Calculated properties

Calculations on TiNbO₄ (Pnc2) (double counting: following, bands: r2scan, kelvin: 600, wavelength: 633) with r2SCAN+DMFT at 600 K with no U on the anions yield a R(633 nm) from DMFT of 16 %, a DMFT-calculated linear absorption coefficient for 633 nm light of 6.4 per μm, a photon energy at which an insulator's DMFT absorption coefficient reaches 5 μm⁻¹ of 0.9 eV and a solar-weighted absorptance of the 200-nm-thick insulator film from dynamical mean-field theory of 60 %. Calculations on Ni13VO16 (P4/mmm) (double counting: following, bands: r2scan, kelvin: 600, wavelength: 633) with r2SCAN+DMFT at 600 K with no U on the anions yield a R(633 nm) from DMFT of 16 %, a DMFT-calculated linear absorption coefficient for 633 nm light of 7.4 per μm, a photon energy at which an insulator's DMFT absorption coefficient reaches 5 μm⁻¹ of 1.6 eV and a solar-weighted absorptance of a 200 nm layer from dynamical mean-field theory of 60 %. Calculations on Cu₃CrS₃ (R3̄) (double counting: following, bands: r2scan, kelvin: 600, wavelength: 633) with r2SCAN+DMFT at 600 K with no U on the anions yield a R(633 nm) from DMFT of 41 %, a DMFT-calculated linear absorption coefficient for 633 nm light of 40.0 per μm, a photon energy at which an insulator's DMFT absorption coefficient reaches 5 μm⁻¹ of 1.0 eV and a solar-weighted absorptance of the 200-nm-thick insulator film from dynamical mean-field theory of 86 %. Calculations on Ni₇GeO₁₂ (R3) (double counting: following, bands: r2scan, kelvin: 600, wavelength: 633) with r2SCAN+DMFT at 600 K with no U on the anions yield a R(633 nm) from DMFT of 32 %, a DMFT-calculated linear absorption coefficient for 633 nm light of 26.0 per μm, a photon energy at which an insulator's DMFT absorption coefficient reaches 5 μm⁻¹ of 0.8 eV and a solar-weighted absorptance of a 200 nm layer from dynamical mean-field theory of 90 %. With r2SCAN+DMFT at 600 K with no U on the anions, we obtain for CoIr₂S₄ (Fd3̄m) (double counting: following, bands: r2scan, kelvin: 600, wavelength: 633) a R(633 nm) from DMFT of 34 %, a DMFT-calculated linear absorption coefficient for 633 nm light of 19.8 per μm, a photon energy at which an insulator's DMFT absorption coefficient reaches 5 μm⁻¹ of 1.1 eV and a solar-weighted absorptance of the 200-nm-thick insulator film from dynamical mean-field theory of 79 %. With PBEsol+DMFT at 600 K with no U on the anions and a fixed double counting, we obtain for FeCrRhO₄ (Imma) (double counting: fixed, bands: pbesol, kelvin: 600, wavelength: 633) a R(633 nm) from DMFT of 28 %, a DMFT-calculated linear absorption coefficient for 633 nm light of 13.2 per μm, a photon energy at which an insulator's DMFT absorption coefficient reaches 5 μm⁻¹ of 1.4 eV and a solar-weighted absorptance of the 200-nm-thick insulator film from dynamical mean-field theory of 64 %. Calculations on VO (vanadium monoxide) (P6₃/mmc) (double counting: following, bands: r2scan, kelvin: 600, wavelength: 633) with r2SCAN+DMFT at 600 K with no U on the anions yield a R(633 nm) from DMFT of 25 %, a DMFT-calculated linear absorption coefficient for 633 nm light of 15.4 per μm, a photon energy at which an insulator's DMFT absorption coefficient reaches 5 μm⁻¹ of 1.0 eV and a solar-weighted absorptance of a 200 nm layer from dynamical mean-field theory of 78 %. Calculations on KMoO₂ (R3̄m) (double counting: following, bands: r2scan, kelvin: 600, wavelength: 633) with r2SCAN+DMFT at 600 K with no U on the anions yield a R(633 nm) from DMFT of 16 %, a DMFT-calculated linear absorption coefficient for 633 nm light of 7.5 per μm, a photon energy at which an insulator's DMFT absorption coefficient reaches 5 μm⁻¹ of 1.2 eV and a solar-weighted absorptance of a 200 nm layer from dynamical mean-field theory of 65 %. With r2SCAN+DMFT at 600 K with no U on the anions, we obtain for Cr₃O₅ (P1̄) (double counting: following, bands: r2scan, kelvin: 600, wavelength: 633) a R(633 nm) from DMFT of 24 %, a DMFT-calculated linear absorption coefficient for 633 nm light of 15.3 per μm, a photon energy at which an insulator's DMFT absorption coefficient reaches 5 μm⁻¹ of 1.1 eV and a solar-weighted absorptance of the 200-nm-thick insulator film from dynamical mean-field theory of 79 %. With r2SCAN+DMFT at 600 K with no U on the anions, we obtain for Co2CrRh3S8 (R-3m) (double counting: following, bands: r2scan, kelvin: 600, wavelength: 633) a R(633 nm) from DMFT of 37 %, a DMFT-calculated linear absorption coefficient for 633 nm light of 28.3 per μm, a photon energy at which an insulator's DMFT absorption coefficient reaches 5 μm⁻¹ of 0.8 eV and a solar-weighted absorptance of the 200-nm-thick insulator film from dynamical mean-field theory of 92 %. Calculations on TiTaO4 (Pc) (double counting: following, bands: r2scan, kelvin: 600, wavelength: 633) with r2SCAN+DMFT at 600 K with no U on the anions yield a R(633 nm) from DMFT of 15 %, a DMFT-calculated linear absorption coefficient for 633 nm light of 7.3 per μm, a photon energy at which an insulator's DMFT absorption coefficient reaches 5 μm⁻¹ of 0.8 eV and a solar-weighted absorptance of the 200-nm-thick insulator film from dynamical mean-field theory of 71 %. With r2SCAN+DMFT at 600 K with no U on the anions, we obtain for Ni₇O₈ (Fm3̄m) (double counting: following, bands: r2scan, kelvin: 600, wavelength: 633) a R(633 nm) from DMFT of 20 %, a DMFT-calculated linear absorption coefficient for 633 nm light of 10.0 per μm, a photon energy at which an insulator's DMFT absorption coefficient reaches 5 μm⁻¹ of 1.5 eV and a solar-weighted absorptance of the 200-nm-thick insulator film from dynamical mean-field theory of 72 %.